Simulation summary

hexagonal Ti4InGeN2 (space group P-6m2) | HSE06 hybrid DFT | theoretical electronic band gap: 0.00 eV
monoclinic SrClI (space group C2/m) | DD-RSH-CAM | theoretical electronic band gap: 6.81 eV
monoclinic CdMgZnS3 (space group Cc) | HISS | theoretical electronic band gap: 3.69 eV
zinc blende Si0.5Ge0.5, +1% uniaxial strain along [110], other dimensions held | HSE06 hybrid DFT | theoretical electronic band gap: 1.08 eV; vs experiment: Si0.5Ge0.5 (alloy, amorphous): optical gap 1.43 eV (film, hydrogenated a-Si,Ge:H, about 50 at.% Ge, magnetron sputtered, Tauc plot)
dehydroxylated pyrophyllite (Al2Si4O11), +1.5% uniaxial strain along [010], other dimensions held | DD-r2SCANH | theoretical electronic band gap: 8.79 eV
orthorhombic Al2Se2Te (space group Immm) | HSE06 hybrid DFT | theoretical electronic band gap: 0.41 eV
Ti2SiGeO8 (space group I-4m2) | HLE17 | theoretical electronic band gap: 2.53 eV
orthorhombic YZn3Ru2 (space group Cmmm) | r2SCAN+rVV10 | theoretical electronic band gap: 0.00 eV